Computed values

monoclinic ZrO2 in P21/c, Sc on Zr's site next to a vacancy of O, charge +1, on the O site with 3 Zr at 2.05 to 2.16 Å by r²SCAN (remark: such values missed their lab check) => initial-state O 1s core-level binding-energy shift relative to the perfect crystal (single atom 3.1 Å from the defect center, lower value of the 2 inequivalent sites at that distance) 0.04 eV, initial-state chemical shift of the oxygen 1s binding energy, referenced to the perfect lattice, for the atom with the higher value of 2 distinct kinds lying 3.1 Å from the centre of the defect 0.19 eV, initial-state O 1s BE shift vs. pristine bulk (one atom, 3.2 Å from defect center) 0.34 eV, initial-state O 1s core-level binding-energy shift relative to the perfect crystal (single atom 3.3 Å from the defect center, lower value of the 2 inequivalent sites at that distance) 0.18 eV, initial-state chemical shift of the oxygen 1s binding energy, referenced to the perfect lattice, for the atom with the higher value of 2 distinct kinds lying 3.3 Å from the centre of the defect 0.64 eV, initial-state O 1s BE shift vs. pristine bulk (one atom, 4.2 Å from defect center) 0.15 eV
monoclinic gallia, O–Hf complex (O_i–Hf_Ga), charge +1, on the Ga site with 6 O at 1.94 to 2.07 Å and the O site with 3 Ga at 1.84 to 1.94 Å by r²SCAN (remark: such values missed their lab check) => initial-state O 1s BE shift vs. pristine bulk (one atom, 1.1 Å from defect center) 2.26 eV, initial-state O 1s BE shift vs. pristine bulk (one atom, 1.5 Å from defect center) 2.65 eV, initial-state O 1s core-level binding-energy shift relative to the perfect crystal (single atom 2.2 Å from the defect center, lower value of the 2 inequivalent sites at that distance) 0.35 eV, initial-state chemical shift of the oxygen 1s binding energy, referenced to the perfect lattice, for the atom with the higher value of 2 distinct kinds lying 2.2 Å from the centre of the defect 0.56 eV, initial-state O 1s core-level binding-energy shift relative to the perfect crystal (single atom 2.6 Å from the defect center, lower value of the 2 inequivalent sites at that distance) 0.43 eV, initial-state chemical shift of the oxygen 1s binding energy, referenced to the perfect lattice, for the atom with the higher value of 2 distinct kinds lying 2.6 Å from the centre of the defect 0.49 eV
A-type lanthanum(III) oxide, Bi incorporated on the La sublattice (BiLa), charge +2, on the O site with 4 La at 2.37 to 2.45 Å by r²SCAN (remark: such values missed their lab check) => initial-state O 1s BE shift vs. pristine bulk (one atom, 1.6 Å from defect center) -0.10 eV, ΔEB(O 1s) relative to the perfect crystal (initial state, mean of 3 atoms 2.2 Å from the defect centre) 0.97 eV, initial-state O 1s core-level binding energy shift relative to the pristine crystal, averaged over 3 atoms at 3.8 Å from the defect center (lower value of 2 inequivalent site types at that distance) 0.03 eV, initial-state O 1s core-level binding energy shift relative to the pristine crystal, averaged over 3 atoms at 3.8 Å from the defect center (higher value of 2 inequivalent site types at that distance) 1.09 eV, initial-state O 1s BE shift vs. pristine bulk (one atom, 5.7 Å from defect center) 0.03 eV
monoclinic hafnium dioxide, Ti–Ba complex (TiHf–BaHf), charge -2 by r²SCAN (remark: such values missed their lab check) => initial-state O 1s core-level binding energy shift relative to the defect-free crystal for an atom 3.4 Å from the defect center (4th highest value among 4 inequivalent site types at that distance) -1.25 eV, initial-state O 1s core-level binding energy shift relative to pristine bulk for an atom 3.4 Å from the defect center (3rd highest value among 4 inequivalent site types at that distance) -1.04 eV, initial-state O 1s core-level binding energy shift relative to the pristine crystal for an atom 3.4 Å from the defect center (2nd highest value among 4 inequivalent site types at that distance) -0.93 eV, initial-state O 1s core-level binding-energy shift relative to the perfect crystal (single atom 3.4 Å from the defect center, highest value among 4 inequivalent sites at that distance) -0.30 eV, initial-state O 1s BE shift vs. pristine bulk (one atom, 3.8 Å from defect center) -0.18 eV, initial-state O 1s BE shift vs. pristine bulk (one atom, 4.1 Å from defect center) -0.79 eV
rhombohedral lanthanum aluminum oxide, vacancy–Si complex (VAl–SiAl), charge -2 by r²SCAN (remark: such values missed their lab check) => initial-state O 1s BE shift vs. pristine bulk (one atom, 4.0 Å from defect center) -0.90 eV
hexagonal germanium oxide, N–N complex (NO–NO), charge 0 by r²SCAN (remark: such values missed their lab check) => initial-state O 1s core-level binding-energy shift relative to the perfect crystal (single atom 3.2 Å from the defect center, lower value of the 2 inequivalent sites at that distance) 0.12 eV, initial-state chemical shift of the oxygen 1s binding energy, referenced to the perfect lattice, for the atom with the higher value of 2 distinct kinds lying 3.2 Å from the centre of the defect 0.27 eV, ΔEB(O 1s) relative to the perfect crystal (initial state, mean of 2 atoms 3.6 Å from the defect centre) 0.05 eV, initial-state O 1s BE shift vs. pristine bulk (one atom, 3.8 Å from defect center) -0.04 eV, initial-state O 1s BE shift vs. pristine bulk (one atom, 4.3 Å from defect center) 0.02 eV, initial-state Ge 2p BE shift vs. pristine bulk (one atom, 4.8 Å from defect center) 0.18 eV
HfZrO4 (hafnium zirconate) in Pc, monoclinic, La–F complex (LaHf–FO), polar orthorhombic phase, Hf and Zr in alternate (001) planes, charge 0, on the O site with 2 Hf at 2.04 to 2.13 Å and 1 Zr at 2.17 Å by r²SCAN (remark: such values missed their lab check) => initial-state O 1s BE shift vs. pristine bulk (one atom, 2.2 Å from defect center) -0.21 eV, initial-state O 1s BE shift vs. pristine bulk (one atom, 2.3 Å from defect center) -0.27 eV, initial-state O 1s BE shift vs. pristine bulk (one atom, 2.5 Å from defect center) -0.19 eV, initial-state O 1s BE shift vs. pristine bulk (one atom, 2.7 Å from defect center) -0.21 eV, initial-state O 1s BE shift vs. pristine bulk (one atom, 2.9 Å from defect center) 0.03 eV, initial-state O 1s BE shift vs. pristine bulk (one atom, 3.2 Å from defect center) 0.00 eV
cubic yttrium(III) oxide, vacancy–Zr complex (VO–ZrY), charge -1, on the Y site with 6 O at 2.25 to 2.33 Å by r²SCAN (remark: such values missed their lab check; the ground state's spin is unsure) => initial-state O 1s BE shift vs. pristine bulk (one atom, 2.2 Å from defect center) 0.09 eV, initial-state O 1s BE shift vs. pristine bulk (one atom, 2.3 Å from defect center) -0.15 eV, initial-state O 1s BE shift vs. pristine bulk (one atom, 2.5 Å from defect center) -0.03 eV, initial-state O 1s BE shift vs. pristine bulk (one atom, 2.6 Å from defect center) 0.07 eV, initial-state O 1s BE shift vs. pristine bulk (one atom, 3.1 Å from defect center) -0.07 eV, initial-state O 1s BE shift vs. pristine bulk (one atom, 3.4 Å from defect center) -0.11 eV
α-aluminium oxide, vacancy–Y complex (VO–YAl), charge +2 by r²SCAN (remark: such values missed their lab check) => initial-state O 1s BE shift vs. pristine bulk (one atom, 3.8 Å from defect center) 1.36 eV, initial-state O 1s BE shift vs. pristine bulk (one atom, 3.9 Å from defect center) 1.19 eV, initial-state O 1s BE shift vs. pristine bulk (one atom, 5.1 Å from defect center) 1.01 eV
wurtzite BeO in P63mc, B on Be's site next to F on O's site, charge 0 by r²SCAN (remark: such values missed their lab check) => initial-state O 1s BE shift vs. pristine bulk (one atom, 4.5 Å from defect center) -0.40 eV
HfSiO4 (hafnium orthosilicate) in I4_1/amd, tetragonal, La–B complex (LaHf–BSi), charge 0 by r²SCAN (remark: such values missed their lab check) => initial-state O 1s core-level binding energy shift relative to the pristine crystal, averaged over 2 atoms at 3.1 Å from the defect center (lower value of 2 inequivalent site types at that distance) -0.46 eV, initial-state chemical shift of the oxygen 1s binding energy, referenced to the perfect lattice, for the atom with the higher value of 2 distinct kinds lying 3.1 Å from the centre of the defect 0.02 eV, initial-state O 1s BE shift vs. pristine bulk (one atom, 4.0 Å from defect center) -0.44 eV, initial-state O 1s BE shift vs. pristine bulk (one atom, 4.2 Å from defect center) -0.32 eV, initial-state O 1s BE shift vs. pristine bulk (one atom, 4.6 Å from defect center) 0.43 eV, initial-state O 1s BE shift vs. pristine bulk (one atom, 4.8 Å from defect center) -0.02 eV